{"compound": "HfO2(-111) (monoclinic, hydroxylated, terminal OH 2.3/nm², bridging OH 2.3/nm²)", "system": "those unreacted O-H bonds that were held in place (3 per cell) around the step O-H* + HfCl4 → O-HfCl3* + HCl, 1.3 nm² cell", "method": "finite-field PBEsol", "remark": "not checked against measurements; the product may have lower forms; each bond is taken as a local mode", "integrated molar absorption coefficient summed over their IR stretching bands (after the step, field normal to the surface) [km/mol]": 54}
{"compound": "α-cristobalite SiO2(101) slab bearing 4.9 single silanols (≡Si-OH) per square nanometer of surface", "system": "those unreacted O-H bonds that were held in place (4 per cell) around the step Mo(CO)6 → Mo(CO)5* + CO, 1.6 nm² cell", "method": "finite-field PBEsol", "remark": "not checked against measurements; the product may have lower forms; each bond is taken as a local mode", "integrated molar absorption coefficient summed over their IR stretching bands (after the step, field normal to the surface) [km/mol]": 27}
{"compound": "amorphous InGaZnO4 surface carrying 6.9 × 10¹⁴ OH/cm²", "system": "those unreacted O-H bonds that were held in place (2 per cell) around the step O-HfCl3* + H2O → O-HfCl2(OH)* + HCl (earlier: HfCl4 binds at O-H and loses Cl as HCl), 1.2 nm² cell", "method": "finite-field PBEsol", "remark": "not checked against measurements; one small patch, and a learned potential made the glass; other bonds also changed, which the equation doesn't show; each bond is taken as a local mode", "total IR int. of their str. modes (before step, out-of-plane E-field) [km/mol]": 33}
{"compound": "dimerized Si(100) slab (2×1 reconstruction, one terminal H per dimer atom)", "system": "those unreacted Si-H bonds that were held in place (4 per cell) around the step Si-H* + RuCp2 → Si-Ru(C5H5)* + CpH, 1.2 nm² cell", "method": "finite-field PBEsol", "remark": "not checked against measurements; the product may have lower forms; each bond is taken as a local mode", "integrated molar absorption coefficient summed over their IR stretching bands (after the step, field normal to the surface) [km/mol]": 36}
{"compound": "GaAs(110), with one OH on each top Ga and one H on each top As", "system": "those unreacted As-H bonds that were held in place (6 per cell) around the step O-H* + SiMe3(NMe2) → O-SiMe3* + HNMe2, 1.4 nm² cell", "method": "finite-field PBEsol", "remark": "not checked against measurements; each bond is taken as a local mode", "total IR int. of their str. modes (before step, out-of-plane E-field) [km/mol]": 13}